Simulation summary

HISS run on Hf on Si's site near the interface of Hf0.5Zr0.5O2/SiO2 on Si(001), 0.1 Å from interface 2 (first SiO2/Hf0.5Zr0.5O2 interface), on the a-Hf0.5Zr0.5O2 side, 4 O in the site's coordination shell (remark: one site in one model; one charge is only metastable; not converged with the cell's size; the same calculation in HSE06 missed its lab check) finished: thermodynamic transition level ε(0/-1) relative to the Si valence band maximum = 2.58 eV